SeSi2 (space group P2/c) by r2SCAN+rVV10 => compression modulus 43 GPa
Ta3Sn (space group Pm-3n) by r2SCAN+rVV10 => compression modulus 195 GPa
As2BaMg2O8 (space group R-3) by r2SCAN meta-GGA => compression modulus 65 GPa
HfMnTa (space group Imma) by r2SCAN meta-GGA => compression modulus 130 GPa